Computed values

We ran r2SCAN on HSE06 geometries on the niobium–chlorine complex (NbZr–ClO) in m-O<sub>2</sub>Zr (charge 0, spin 1, on the O site with 3 Zr at a mean 2.09 Å, about C1 symmetry, nucleus: Zr with 6 O at 2.04 to 2.26 Å and 1 Cl at 2.62 Å, 3.6 Å from the atom with the most spin) (remark: hardly checked against measurements for such a metal; the isotropic part is numerically unsure by about 3 MHz; the isotropic part lacks core polarization; in a test radical the isotropic part was over 25% off the all-electron value) and found that its isotropic component of the ⁹¹Zr hyperfine tensor is -3.91 MHz.